First-principles data

an Y2Zr2N3(001) slab (C2/m, monoclinic) (16.6 Å film) was studied in PBEsol, where its DOS within ~0.2 eV of EF equals 0.560 states/eV per atom. The (100) surface of BaPtPdIn2 (P4/nmm) (4.7 Å film) was studied in r2SCAN+SOC (remark: doubtful), where its DOS within ~0.2 eV of EF equals 0.462 states/eV per atom. Ag5Al (P-3m1, trigonal) was studied in HSE06, where its DOS within ~0.2 eV of EF equals 0.242 states/eV per atom. Within TM, BaPtGa (P4/nmm) is found to have a DOS within ~0.2 eV of EF of 0.727 states/eV per atom. Within PBEsol, a Ca4Sb2N(100) slab (I4/mmm, tetragonal) (9.5 Å film) is found to have a DOS within ~0.2 eV of EF of 0.963 states/eV per atom. an Y2Rh2Au(100) slab (P4/mbm, tetragonal) (7.1 Å film) was studied in WC, where its DOS within ~0.2 eV of EF equals 0.633 states/eV per atom. Within r2SCAN+SOC, the (110) surface of Sc5RuPd4 (P4/mmm) (4.6 Å film) is found to have a DOS within ~0.2 eV of EF of 0.657 states/eV per atom. a Co8N(111) slab (Fm-3m, cubic) (12.3 Å film) was studied in HSE06 (remark: doubtful: the cells may be in different spin or electronic states, so their differences needn't come from the stated change), where its DOS within ~0.2 eV of EF equals 0.164 states/eV per atom, its spin polarization near EF equals 41.85 % and its largest on-site spin moment equals 2.163 μB. The (110) surface of LaGa4Al (Cmcm) (8.6 Å film) was studied in r2SCAN+SOC (remark: doubtful), where its DOS within ~0.2 eV of EF equals 0.245 states/eV per atom. Within r2SCAN, a Ti4InGeN2(11-20) slab (P-6m2, hexagonal) (7.6 Å film) is found to have a DOS within ~0.2 eV of EF of 0.530 states/eV per atom. Within PBEsol, a (10-10)-cut slab of La2Pd6Al (about 10 Å thick (on the ordered crystal's own axes)) is found to have a DOS within ~0.2 eV of EF of 0.435 states/eV per atom. The (100) surface of SrCu2AsSb (P4/nmm) (6.6 Å film) was studied in PBEsol, where its DOS within ~0.2 eV of EF equals 0.458 states/eV per atom.